Calculated properties

PdIn3 (Pnma, No. 62) by DFT (r2SCAN) → calculated band-gap energy 0.00 eV
PbBi2O4 (C2/m, No. 12) by hybrid DFT (HSE06) → calculated band-gap energy 2.87 eV
NbMnCoPt (Pmmm, No. 47) by DFT (r2SCAN) → calculated band-gap energy 0.00 eV
YZnIn (P63mc, No. 186) by DFT (r2SCAN) → calculated band-gap energy 0.00 eV
BaPt5Ge3 (Cmcm, No. 63) by hybrid DFT (HSE06) → calculated band-gap energy 0.00 eV
Hg3ZrS2F6 (P-3m1) by DFT (r2SCAN) → calculated band-gap energy 4.02 eV
vanadium(IV) carbonate (V(CO3)2) (I-42d, No. 122) by hybrid DFT (HSE06) → calculated band-gap energy 2.34 eV
PbNiMo2O8 (P-3m1) by r2SCAN+U → calculated band-gap energy 3.71 eV